We ran PBEsol at r2SCAN's lattice on F substituting for O in HZO (#7) (polar o-phase, alternating Hf/Zr (001) layers, q = -1, 3-coordinate O site, defect point group C1) and found that its mean F–Zr distance (defect F to 2 Zr neighbours) is 2.238 Å.